Computed values

According to LAK on r2SCAN geometries, an O atom (bonded to 2 In and 1 Ga; 3.36 Å from the defect) at an O vacancy holding two H (charge 0; as two H on metals; the missing O was bonded to 2 In and 1 Ga; nearest metals Ga at 1.9 Å, In at 2.0 Å, In at 2.1 Å, In at 3.4 Å and In at 3.8 Å) in amorphous oxide of In and Ga in the atomic ratio 2:1 (remark: such values missed their lab check; a learned potential made the glass; the structure isn't a minimum in HSE06; includes a lasting rearrangement of the glass) has a quadrupole coupling C_Q of ¹⁷O of 4.24 MHz.

At the LAK on r2SCAN geometries level, an O atom (neighbours Ga at 1.92 Å (which has 4 O), Ga at 2.00 Å (5 O), In at 2.32 Å (6 O), In at 2.34 Å (6 O); 2.5 Å from the defect) at an O vacancy (charge +2; the missing O was bonded to 3 In and 1 Ga; nearest metals In at 2.0 Å, In at 2.0 Å, Ga at 2.2 Å, In at 2.6 Å and Ga at 3.7 Å) in amorphous oxide of In and Ga in the atomic ratio 3:1 (remark: such values missed their lab check; a learned potential made the glass) shows a quadrupole coupling C_Q of ¹⁷O of 2.66 MHz and a field-gradient asymmetry η of 0.64.

According to r²SCAN, an O atom (bonded to 4 Zn at 1.92 to 2.19 Å) in amorphous In-Zn oxide (In:Zn = 1:3) (defect-free, quenched sample 6) (remark: such values missed their lab check; a learned potential made the glass) has a quadrupole coupling C_Q of ¹⁷O of 3.59 MHz and a field-gradient asymmetry η of 0.22.

At the r²SCAN level, an O atom (bonded to 2 Ga and 1 Zn; 2.45 Å from the defect) at interstitial H (charge -1; as a hydroxyl; nearest metals Zn at 2.4 Å, Ga at 2.4 Å, Zn at 2.4 Å, Zn at 2.6 Å and Ga at 3.2 Å) in amorphous oxide of Ga and Zn in the atomic ratio 1:1 (remark: such values missed their lab check; a learned potential made the glass; metals trap two of the electrons; includes a lasting rearrangement of the glass) shows a quadrupole coupling C_Q of ¹⁷O of -4.31 MHz and a field-gradient asymmetry η of 0.74.

According to r²SCAN, an O atom (bonded to 2 Ga and 1 Zn; 3.00 Å from the defect) at an O vacancy holding one H (charge +1; as H on metal; the missing O was bonded to 2 Ga and 2 Zn; nearest metals Ga at 1.7 Å, Ga at 2.2 Å, Zn at 2.5 Å, Zn at 2.5 Å and Zn at 2.9 Å) in amorphous Ga-Zn oxide (Ga:Zn = 2:1) (remark: such values missed their lab check; a learned potential made the glass) has a quadrupole coupling C_Q of ¹⁷O of 4.09 MHz and a field-gradient asymmetry η of 0.60.

According to r²SCAN, an O atom (bonded to 1 Ga and 2 Zn; to 1 In, 1 Ga and 2 Zn without the defect; 3.37 Å from the defect) at an O vacancy (charge 0; the missing O was bonded to 3 In and 1 Zn; nearest metals In at 1.7 Å, Zn at 1.8 Å, In at 2.1 Å, In at 2.6 Å and Zn at 3.5 Å) in In-Ga-Zn oxide (amorphous, 2:1:2 metal atomic ratio) (remark: such values missed their lab check; a learned potential made the glass) has a quadrupole coupling C_Q of ¹⁷O of 2.62 MHz and a field-gradient asymmetry η of 0.86.

According to HSE06 on r2SCAN geometries, an O atom (bonded to 3 In and 1 Zn; 3.00 Å from the defect) at an O vacancy holding one H (charge -1; as H on metal; the missing O was bonded to 2 In and 2 Zn; nearest metals Zn at 1.7 Å, Zn at 2.0 Å, In at 2.3 Å, In at 2.4 Å and Ga at 3.5 Å) in In-Ga-Zn oxide (amorphous, 5:1:3 metal atomic ratio) (remark: such values missed their lab check; a learned potential made the glass; it may ionize in a larger cell; metals trap two of the electrons, and in HSE06 such forms are almost never as stable as charge +1; the sign means little, as η is near 1) has a quadrupole coupling C_Q of ¹⁷O of -2.02 MHz.

At the HSE06 on r2SCAN geometries level, an O atom (bonded to 3 Ga; 2.08 Å from the defect) at an O vacancy (charge +2; the missing O was bonded to 1 In and 2 Ga; nearest metals Ga at 1.9 Å, In at 2.2 Å, Ga at 2.3 Å, Ga at 3.2 Å and Ga at 3.3 Å) in amorphous oxide of In and Ga in the atomic ratio 1:5 (remark: such values missed their lab check; a learned potential made the glass) shows a quadrupole coupling C_Q of ¹⁷O of 6.19 MHz.

At the LAK on r2SCAN geometries level, an O atom (bonded to 1 Ga and 2 Zn; 2.90 Å from the defect) at two interstitial H from a split H2 (charge 0; as one H on metal and a hydroxyl; the metals nearest to either H are Zn at 1.6 Å, Ga at 2.4 Å, Zn at 2.5 Å, Ga at 2.6 Å and Zn at 2.7 Å) in amorphous InGaZnO<sub>4</sub> with a low mass density of 5.53 g cm⁻³ (remark: such values missed their lab check; a learned potential made the glass) shows a quadrupole coupling C_Q of ¹⁷O of 3.30 MHz.

According to r²SCAN, an O atom (bonded to 4 In at 2.14 to 2.58 Å) in In-Ga-Zn oxide (amorphous, 2:1:1 metal atomic ratio) (melt-quench model no. 8, without defects) (remark: such values missed their lab check; a learned potential made the glass) has a quadrupole coupling C_Q of ¹⁷O of 2.05 MHz and a field-gradient asymmetry η of 0.80.

According to HSE06 on r2SCAN geometries, an O atom (bonded to 3 In and 1 Zn; 2.97 Å from the defect) at interstitial H (charge -1; as a hydroxyl; nearest metals Zn at 2.2 Å, Zn at 2.4 Å, Zn at 2.5 Å, In at 2.7 Å and In at 2.7 Å) in amorphous oxide of In and Zn in the atomic ratio 1:2 (remark: such values missed their lab check; a learned potential made the glass; metals trap two of the electrons, and in HSE06 such forms are almost never as stable as charge +1; includes a lasting rearrangement of the glass) has a quadrupole coupling C_Q of ¹⁷O of -1.66 MHz.

At the HSE06 on r2SCAN geometries level, an O atom (bonded to 3 Ga; 3.64 Å from the defect) (the lower in coupling of 2 such) at an O vacancy holding two H (charge +2; as one H on metal and a hydroxyl; the missing O was bonded to 3 Ga; nearest metals Ga at 1.9 Å, Ga at 2.3 Å, Ga at 2.5 Å, Ga at 2.7 Å and Ga at 2.9 Å) in amorphous Ga2O3 (remark: such values missed their lab check; a learned potential made the glass) shows a quadrupole coupling C_Q of ¹⁷O of 4.94 MHz.

According to HSE06 on r2SCAN geometries, an O atom (bonded to 2 Ga and 1 Zn; 2.94 Å from the defect) at an O vacancy holding one H (charge -1; as H on metal; the missing O was bonded to 1 In, 2 Ga and 1 Zn; nearest metals Zn at 2.1 Å, In at 2.2 Å, Ga at 2.2 Å, Ga at 2.8 Å and Zn at 3.1 Å) in In-Ga-Zn oxide (amorphous, 1:4:1 metal atomic ratio) (remark: such values missed their lab check; a learned potential made the glass; it may ionize in a larger cell; metals trap two of the electrons, and in HSE06 such forms are almost never as stable as charge +1) has a quadrupole coupling C_Q of ¹⁷O of 4.97 MHz.

According to r²SCAN, an O atom (bonded to 1 In and 3 Zn at 1.94 to 2.15 Å) in In-Ga-Zn oxide (amorphous, 1:1:2 metal atomic ratio) (melt-quench model no. 8, without defects) (remark: such values missed their lab check; a learned potential made the glass) has a quadrupole coupling C_Q of ¹⁷O of 3.10 MHz and a field-gradient asymmetry η of 0.17.

According to HSE06 on r2SCAN geometries, an O atom (bonded to 2 Ga and 1 Zn at 1.85 to 1.90 Å) in amorphous oxide of Ga and Zn in the atomic ratio 1:2 (melt-quench model no. 4, without defects) (remark: such values missed their lab check; a learned potential made the glass) has a quadrupole coupling C_Q of ¹⁷O of 5.88 MHz.

According to LAK on r2SCAN geometries, an O atom (bonded to 2 In, 1 Ga and 1 Zn; 3.56 Å from the defect) at an O vacancy with one H 3.4 Å away (charge -1; as H on metal; the missing O was bonded to 2 In, 1 Ga and 1 Zn; the metals nearest to the vacant site are In at 1.5 Å, In at 1.8 Å, In at 2.6 Å, In at 2.8 Å and Ga at 3.4 Å) in In-Ga-Zn oxide (amorphous, 2:3:1 metal atomic ratio) (remark: such values missed their lab check; a learned potential made the glass; metals trap two of the electrons, and in HSE06 such forms are almost never as stable as charge +1) has a quadrupole coupling C_Q of ¹⁷O of 3.14 MHz.